| crystal | space group | functional | calculated minimum vertical band gap [eV] |
|---|---|---|---|
| GeSb2Te4 | No. 160 | DFT-HSE06 | 0.424 |